Calculated properties

MgZn2SnPN5 (space group P2_1) was studied in r2SCAN+rVV10, where its mass density equals 5.35 g/cm^3, its E_hull (compound itself excluded from the hull) equals 14 meV/atom and its cohesive energy per atom equals 4.20 eV atom⁻¹. Ti5Ru6Sb3 (space group R3m) was studied in r²SCAN, where its bulk modulus equals 189 GPa. rhodium zinc gallium antimonide (RhZn6GaSb8) (space group P1) was studied in r2SCAN+rVV10, where its mean atomic volume equals 23.8 A^3/atom. The (01-11) face of cobalt germanide (Co2Ge3) (space group P-3m1) was studied in r²SCAN, where its surface formation energy equals 0.79 J/m^2.